Relaxed structures from a DFT study of interstitial V at the Lomer edge dislocation in Si (Fd-3m)

They can include metastable forms and reference structures, such as a clean host or a free molecule. Learned potentials proposed many of the starting structures, and made any amorphous part.

The defect in the dipole's cell (Si560V, charge +1, net moment 4 μB), relaxed in r2SCAN:
561
Lattice="19.118 -19.3038 -1.9265 19.1181 19.3038 1.9234 0 0 15.3992" pbc="T T T"
Si 29.312 -4.493 -0.061
Si 19.198 -17.248 -0.002
Si 21.216 -15.868 -0.003
Si 17.392 -15.838 -0.002
Si 15.892 -11.679 -0.002
Si 19.625 -11.741 -0.003
Si 23.459 -11.742 -0.005
Si 12.126 -11.554 -0.002
Si 25.444 -10.389 -0.019
Si 10.194 -10.29 -0.001
Si 14.049 -10.292 -0.002
Si 17.781 -10.318 -0.002
Si 21.547 -10.347 -0.005
Si 8.273 -6.472 -0.001
Si 12.114 -6.472 -0.002
Si 15.825 -6.31 -0.002
Si 19.528 -6.195 -0.003
Si 23.392 -6.166 -0.005
Si 27.325 -6.031 -0.021
Si 31.298 -6.032 -0.02
Si 10.193 -5.238 -0.001
Si 6.49 -5.023 -0.001
Si 13.897 -5.023 -0.002
Si 17.576 -4.815 -0.002
Si 21.39 -4.804 -0.003
Si 25.274 -4.724 0.004
Si 33.35 -4.725 0.005
Si 9.003 -1.246 -0.002
Si 11.384 -1.246 -0.001
Si 5.41 -0.767 -0.001
Si 14.976 -0.766 -0.002
Si 1.541 -0.709 -0.001
Si 18.847 -0.709 -0.002
Si 22.718 -0.661 -0.004
Si 35.906 -0.661 -0.005
Si 26.655 -0.527 -0.003
Si 31.97 -0.527 -0.004
Si 18.852 -18.591 1.923
Si 17.579 -14.483 1.923
Si 21.392 -14.499 1.923
Si 19.531 -13.106 1.923
Si 23.394 -13.141 1.922
Si 15.826 -12.99 1.923
Si 10.194 -9.01 1.924
Si 14.048 -9.008 1.923
Si 17.779 -8.984 1.923
Si 21.54 -8.959 1.922
Si 25.391 -8.981 1.922
Si 29.312 -8.962 1.922
Si 8.262 -7.746 1.924
Si 12.125 -7.746 1.923
Si 15.891 -7.621 1.923
Si 19.621 -7.56 1.923
Si 23.451 -7.564 1.922
Si 27.304 -7.553 1.922
V 29.312 -6.043 1.923
Si 10.193 -3.993 1.924
Si 6.583 -3.722 1.924
Si 13.804 -3.723 1.923
Si 17.386 -3.46 1.923
Si 21.211 -3.434 1.922
Si 25.152 -3.324 1.922
Si 33.473 -3.324 1.922
Si 29.312 -3.059 1.922
Si 8.505 -2.478 1.923
Si 11.882 -2.479 1.924
Si 4.987 -2.099 1.924
Si 15.4 -2.098 1.923
Si 19.194 -2.052 1.923
Si 23.045 -2.012 1.923
Si 35.579 -2.011 1.922
Si 27.038 -1.874 1.922
Si 31.586 -1.874 1.922
Si 7.938 1.891 1.923
Si 12.449 1.891 1.923
Si 3.937 2.019 1.924
Si 16.451 2.019 1.923
Si 20.308 2.056 1.923
Si 24.101 2.107 1.923
Si 34.524 2.107 1.921
Si 27.623 2.485 1.922
Si 31.001 2.484 1.923
Si 10.193 3.104 1.923
Si 6.043 3.338 1.923
Si 14.344 3.338 1.923
Si 18.29 3.436 1.923
Si 22.114 3.465 1.923
Si 25.7 3.728 1.922
Si 32.924 3.727 1.922
Si 29.312 3.998 1.922
Si 8.256 7.47 1.922
Si 12.132 7.469 1.922
Si 16.047 7.561 1.921
Si 19.881 7.563 1.923
Si 23.613 7.625 1.922
Si 27.38 7.749 1.922
Si 10.194 8.91 1.914
Si 14.061 8.914 1.908
Si 17.958 8.956 1.922
Si 21.724 8.986 1.922
Si 25.456 9.012 1.922
Si 23.681 12.994 1.922
Si 16.114 13.137 1.921
Si 19.977 13.109 1.923
Si 18.115 14.5 1.923
Si 21.929 14.488 1.923
Si 19.198 -17.248 3.849
Si 21.215 -15.868 3.848
Si 17.392 -15.838 3.848
Si 15.892 -11.679 3.848
Si 19.625 -11.74 3.848
Si 23.459 -11.742 3.849
Si 12.126 -11.554 3.849
Si 10.194 -10.29 3.849
Si 14.049 -10.291 3.848
Si 17.781 -10.318 3.848
Si 21.547 -10.347 3.849
Si 8.273 -6.472 3.849
Si 12.114 -6.471 3.848
Si 15.825 -6.31 3.848
Si 19.528 -6.195 3.848
Si 23.392 -6.166 3.85
Si 10.193 -5.238 3.849
Si 6.49 -5.023 3.849
Si 13.897 -5.023 3.848
Si 17.576 -4.815 3.848
Si 21.391 -4.804 3.848
Si 25.274 -4.724 3.84
Si 33.35 -4.725 3.84
Si 9.003 -1.246 3.848
Si 11.384 -1.246 3.849
Si 5.411 -0.767 3.849
Si 14.976 -0.766 3.848
Si 1.541 -0.709 3.85
Si 18.847 -0.709 3.848
Si 22.718 -0.661 3.849
Si 35.906 -0.661 3.848
Si 26.655 -0.527 3.848
Si 31.97 -0.527 3.847
Si 7.545 0.542 3.849
Si 12.841 0.542 3.848
Si 3.604 0.667 3.849
Si 16.783 0.667 3.848
Si 20.654 0.713 3.848
Si 24.521 0.776 3.849
Si 34.104 0.777 3.848
Si 28.121 1.253 3.847
Si 30.503 1.252 3.847
Si 10.194 4.564 3.849
Si 6.167 4.735 3.849
Si 14.22 4.734 3.849
Si 18.114 4.805 3.848
Si 21.927 4.82 3.848
Si 25.608 5.027 3.848
Si 33.016 5.027 3.847
Si 29.312 5.243 3.848
Si 8.231 6.025 3.849
Si 12.156 6.025 3.849
Si 16.111 6.162 3.849
Si 19.975 6.197 3.848
Si 23.68 6.313 3.848
Si 27.391 6.476 3.848
Si 31.233 6.476 3.847
Si 14.115 10.322 3.849
Si 17.966 10.343 3.849
Si 21.727 10.32 3.848
Si 25.457 10.295 3.847
Si 16.055 11.739 3.849
Si 19.884 11.743 3.848
Si 23.614 11.682 3.847
Si 12.203 11.75 3.849
Si 22.118 15.843 3.848
Si 18.295 15.87 3.848
Si 20.311 17.252 3.848
Si 25.444 -10.389 3.863
Si 27.326 -6.031 3.865
Si 31.299 -6.032 3.866
Si 29.312 -4.493 3.905
Si 18.85 -18.592 5.773
Si 17.579 -14.483 5.773
Si 21.392 -14.499 5.773
Si 19.531 -13.106 5.773
Si 23.393 -13.141 5.776
Si 15.826 -12.991 5.773
Si 10.194 -9.01 5.774
Si 14.049 -9.008 5.773
Si 17.781 -8.983 5.773
Si 21.548 -8.955 5.773
Si 25.443 -8.937 5.775
Si 29.312 -8.939 5.774
Si 8.262 -7.746 5.774
Si 12.125 -7.746 5.773
Si 15.893 -7.621 5.773
Si 19.625 -7.561 5.773
Si 23.466 -7.569 5.774
Si 27.379 -7.497 5.776
Si 10.193 -3.993 5.774
Si 6.583 -3.722 5.774
Si 13.804 -3.722 5.773
Si 17.387 -3.46 5.773
Si 21.212 -3.435 5.773
Si 25.157 -3.337 5.776
Si 33.468 -3.338 5.776
Si 29.313 -3.059 5.821
Si 8.505 -2.478 5.773
Si 11.882 -2.479 5.774
Si 4.987 -2.099 5.774
Si 15.4 -2.098 5.773
Si 19.195 -2.052 5.773
Si 23.05 -2.016 5.773
Si 35.574 -2.016 5.772
Si 27.038 -1.876 5.774
Si 31.587 -1.876 5.774
Si 7.938 1.891 5.774
Si 12.449 1.891 5.774
Si 3.937 2.019 5.774
Si 16.451 2.019 5.773
Si 20.308 2.055 5.774
Si 24.101 2.106 5.775
Si 34.524 2.107 5.773
Si 27.622 2.484 5.773
Si 31.002 2.483 5.773
Si 10.193 3.104 5.774
Si 6.043 3.338 5.774
Si 14.344 3.338 5.774
Si 18.29 3.436 5.774
Si 22.114 3.465 5.774
Si 25.7 3.727 5.773
Si 32.924 3.727 5.772
Si 29.312 3.997 5.773
Si 8.255 7.47 5.775
Si 12.132 7.469 5.775
Si 16.047 7.561 5.776
Si 19.881 7.563 5.774
Si 23.613 7.625 5.773
Si 27.38 7.75 5.772
Si 10.194 8.91 5.783
Si 14.061 8.915 5.79
Si 17.958 8.956 5.775
Si 21.724 8.986 5.773
Si 25.456 9.012 5.773
Si 23.681 12.994 5.772
Si 16.114 13.137 5.776
Si 19.977 13.109 5.774
Si 18.115 14.5 5.774
Si 21.929 14.488 5.773
Si 19.198 -17.249 7.698
Si 21.215 -15.868 7.698
Si 17.392 -15.838 7.697
Si 15.893 -11.678 7.698
Si 19.627 -11.739 7.697
Si 23.466 -11.735 7.697
Si 12.126 -11.553 7.698
Si 25.448 -10.374 7.699
Si 10.194 -10.289 7.698
Si 14.05 -10.291 7.698
Si 17.782 -10.318 7.698
Si 21.55 -10.346 7.697
Si 8.273 -6.472 7.699
Si 12.114 -6.471 7.698
Si 15.825 -6.31 7.698
Si 19.528 -6.194 7.698
Si 23.393 -6.166 7.698
Si 27.347 -6.034 7.696
Si 31.277 -6.034 7.696
Si 10.193 -5.238 7.698
Si 6.49 -5.023 7.699
Si 13.897 -5.023 7.698
Si 17.576 -4.815 7.697
Si 21.392 -4.806 7.698
Si 25.285 -4.739 7.697
Si 33.339 -4.74 7.697
Si 29.312 -4.575 7.704
Si 9.003 -1.246 7.698
Si 11.384 -1.246 7.699
Si 5.41 -0.767 7.699
Si 14.976 -0.766 7.698
Si 1.54 -0.71 7.699
Si 18.848 -0.71 7.698
Si 22.72 -0.665 7.699
Si 35.905 -0.664 7.698
Si 26.658 -0.533 7.703
Si 31.967 -0.533 7.703
Si 7.545 0.542 7.699
Si 12.841 0.542 7.699
Si 3.604 0.666 7.699
Si 16.783 0.667 7.698
Si 20.655 0.712 7.698
Si 24.523 0.773 7.699
Si 34.102 0.774 7.697
Si 28.121 1.251 7.697
Si 30.503 1.25 7.697
Si 10.194 4.564 7.7
Si 6.167 4.735 7.699
Si 14.22 4.735 7.699
Si 18.114 4.805 7.699
Si 21.927 4.82 7.699
Si 25.608 5.027 7.698
Si 33.016 5.027 7.697
Si 29.312 5.243 7.697
Si 8.231 6.026 7.702
Si 12.156 6.026 7.702
Si 16.112 6.162 7.702
Si 19.975 6.197 7.699
Si 23.68 6.313 7.698
Si 27.391 6.476 7.697
Si 31.233 6.476 7.697
Si 17.958 10.347 7.699
Si 21.724 10.321 7.698
Si 25.456 10.295 7.697
Si 14.063 10.366 7.701
Si 16.039 11.734 7.7
Si 19.88 11.742 7.699
Si 23.613 11.682 7.697
Si 12.127 11.806 7.703
Si 22.118 15.843 7.698
Si 18.293 15.869 7.699
Si 20.31 17.252 7.698
Si 18.85 -18.592 9.622
Si 17.58 -14.482 9.622
Si 21.393 -14.497 9.622
Si 19.532 -13.105 9.622
Si 23.395 -13.138 9.622
Si 15.826 -12.99 9.623
Si 10.194 -9.01 9.623
Si 14.049 -9.008 9.623
Si 17.782 -8.983 9.623
Si 21.549 -8.955 9.622
Si 25.446 -8.935 9.622
Si 29.312 -8.929 9.622
Si 8.262 -7.746 9.624
Si 12.125 -7.746 9.623
Si 15.893 -7.622 9.623
Si 19.626 -7.561 9.622
Si 23.467 -7.57 9.622
Si 27.374 -7.487 9.622
Si 10.193 -3.993 9.623
Si 6.583 -3.723 9.623
Si 13.804 -3.723 9.623
Si 17.387 -3.46 9.622
Si 21.213 -3.435 9.622
Si 25.161 -3.34 9.622
Si 33.464 -3.34 9.622
Si 29.312 -3.101 9.622
Si 8.505 -2.478 9.623
Si 11.882 -2.479 9.623
Si 4.986 -2.099 9.624
Si 15.4 -2.099 9.623
Si 19.196 -2.053 9.623
Si 23.053 -2.019 9.622
Si 35.57 -2.019 9.621
Si 27.053 -1.891 9.622
Si 31.571 -1.891 9.622
Si 7.938 1.892 9.624
Si 12.449 1.891 9.624
Si 3.937 2.019 9.624
Si 16.451 2.019 9.623
Si 20.308 2.055 9.623
Si 24.101 2.106 9.623
Si 34.524 2.107 9.621
Si 27.623 2.483 9.622
Si 31.001 2.483 9.622
Si 10.193 3.104 9.624
Si 6.043 3.339 9.624
Si 14.344 3.338 9.624
Si 18.29 3.436 9.624
Si 22.114 3.465 9.623
Si 25.7 3.727 9.622
Si 32.924 3.727 9.622
Si 29.312 3.997 9.622
Si 8.256 7.478 9.624
Si 12.132 7.478 9.624
Si 16.039 7.568 9.624
Si 19.879 7.565 9.623
Si 23.613 7.625 9.622
Si 27.38 7.75 9.622
Si 10.194 8.918 9.627
Si 14.057 8.929 9.626
Si 17.955 8.957 9.624
Si 21.723 8.986 9.623
Si 25.456 9.012 9.622
Si 23.681 12.994 9.622
Si 16.113 13.137 9.625
Si 19.977 13.109 9.623
Si 18.114 14.498 9.623
Si 21.928 14.488 9.623
Si 19.198 -17.248 11.546
Si 21.215 -15.868 11.546
Si 17.392 -15.838 11.546
Si 15.893 -11.678 11.548
Si 19.627 -11.739 11.547
Si 23.466 -11.735 11.546
Si 12.126 -11.554 11.548
Si 25.448 -10.374 11.544
Si 10.194 -10.29 11.548
Si 14.049 -10.291 11.548
Si 17.782 -10.318 11.547
Si 21.55 -10.346 11.546
Si 8.273 -6.472 11.549
Si 12.114 -6.472 11.548
Si 15.825 -6.31 11.548
Si 19.528 -6.194 11.547
Si 23.393 -6.166 11.545
Si 27.347 -6.034 11.548
Si 31.277 -6.034 11.548
Si 10.193 -5.238 11.548
Si 6.49 -5.023 11.548
Si 13.897 -5.023 11.548
Si 17.576 -4.815 11.547
Si 21.392 -4.806 11.547
Si 25.285 -4.739 11.547
Si 33.339 -4.74 11.547
Si 29.312 -4.575 11.539
Si 9.003 -1.246 11.548
Si 11.384 -1.246 11.548
Si 5.41 -0.767 11.549
Si 14.976 -0.766 11.547
Si 1.54 -0.71 11.548
Si 18.848 -0.71 11.547
Si 22.72 -0.665 11.546
Si 35.904 -0.664 11.545
Si 26.658 -0.533 11.54
Si 31.967 -0.533 11.54
Si 7.545 0.542 11.548
Si 12.841 0.542 11.548
Si 3.603 0.666 11.549
Si 16.784 0.667 11.547
Si 20.655 0.712 11.547
Si 24.523 0.773 11.546
Si 34.102 0.773 11.545
Si 28.121 1.25 11.546
Si 30.503 1.25 11.547
Si 10.194 4.567 11.548
Si 6.168 4.737 11.548
Si 14.219 4.737 11.548
Si 18.113 4.807 11.548
Si 21.927 4.821 11.547
Si 25.608 5.028 11.547
Si 33.016 5.027 11.546
Si 29.312 5.243 11.546
Si 8.231 6.029 11.548
Si 12.156 6.029 11.548
Si 16.11 6.165 11.548
Si 19.974 6.198 11.548
Si 23.679 6.313 11.547
Si 27.391 6.476 11.547
Si 31.233 6.476 11.546
Si 17.957 10.348 11.548
Si 21.724 10.321 11.547
Si 25.456 10.295 11.547
Si 14.06 10.368 11.548
Si 16.039 11.733 11.548
Si 19.879 11.742 11.548
Si 23.613 11.682 11.547
Si 12.131 11.816 11.549
Si 22.118 15.843 11.548
Si 18.292 15.869 11.548
Si 20.309 17.251 11.547
Si 29.312 -3.059 13.423
Si 18.852 -18.591 13.472
Si 17.579 -14.483 13.472
Si 21.391 -14.499 13.471
Si 19.531 -13.106 13.471
Si 23.393 -13.141 13.468
Si 15.826 -12.99 13.472
Si 10.194 -9.01 13.473
Si 14.049 -9.008 13.473
Si 17.781 -8.983 13.472
Si 21.548 -8.955 13.471
Si 25.443 -8.938 13.469
Si 29.312 -8.939 13.47
Si 8.262 -7.746 13.473
Si 12.125 -7.746 13.473
Si 15.893 -7.622 13.473
Si 19.625 -7.561 13.471
Si 23.466 -7.569 13.47
Si 27.379 -7.498 13.467
Si 10.193 -3.993 13.473
Si 6.583 -3.722 13.473
Si 13.804 -3.723 13.473
Si 17.387 -3.46 13.472
Si 21.212 -3.435 13.471
Si 25.157 -3.337 13.468
Si 33.468 -3.338 13.468
Si 8.505 -2.478 13.473
Si 11.882 -2.479 13.473
Si 4.987 -2.099 13.474
Si 15.4 -2.099 13.472
Si 19.195 -2.052 13.472
Si 23.05 -2.016 13.472
Si 35.574 -2.016 13.471
Si 27.038 -1.876 13.47
Si 31.587 -1.877 13.47
Si 7.938 1.892 13.473
Si 12.449 1.891 13.473
Si 3.937 2.019 13.473
Si 16.451 2.019 13.472
Si 20.308 2.055 13.471
Si 24.101 2.106 13.47
Si 34.524 2.107 13.469
Si 27.622 2.484 13.471
Si 31.002 2.483 13.471
Si 10.193 3.104 13.472
Si 6.043 3.339 13.472
Si 14.344 3.338 13.472
Si 18.29 3.436 13.472
Si 22.114 3.465 13.472
Si 25.7 3.727 13.471
Si 32.924 3.727 13.471
Si 29.312 3.997 13.471
Si 8.256 7.478 13.472
Si 12.132 7.478 13.472
Si 16.039 7.568 13.473
Si 19.879 7.564 13.473
Si 23.613 7.625 13.472
Si 27.38 7.75 13.472
Si 10.194 8.918 13.469
Si 14.057 8.93 13.471
Si 17.955 8.957 13.473
Si 21.723 8.986 13.472
Si 25.456 9.012 13.472
Si 23.681 12.994 13.472
Si 16.113 13.137 13.472
Si 19.977 13.109 13.473
Si 18.114 14.498 13.473
Si 21.928 14.488 13.472
Si 7.545 0.542 15.398
Si 12.841 0.542 15.397
Si 3.604 0.667 15.398
Si 16.783 0.667 15.397
Si 20.654 0.713 15.397
Si 24.521 0.776 15.396
Si 34.104 0.777 15.394
Si 28.121 1.253 15.396
Si 30.503 1.253 15.397
Si 10.194 4.564 15.397
Si 6.167 4.735 15.397
Si 14.22 4.735 15.397
Si 18.114 4.805 15.397
Si 21.928 4.82 15.397
Si 25.608 5.027 15.396
Si 33.016 5.027 15.396
Si 29.312 5.243 15.396
Si 8.231 6.026 15.394
Si 12.156 6.026 15.394
Si 16.112 6.162 15.394
Si 19.975 6.197 15.397
Si 23.68 6.313 15.397
Si 27.391 6.476 15.396
Si 31.233 6.476 15.396
Si 17.958 10.347 15.398
Si 21.724 10.321 15.397
Si 25.456 10.295 15.397
Si 14.063 10.366 15.395
Si 16.039 11.734 15.396
Si 19.88 11.742 15.397
Si 23.613 11.682 15.397
Si 12.127 11.806 15.394
Si 22.118 15.843 15.397
Si 18.293 15.869 15.397
Si 20.31 17.251 15.397
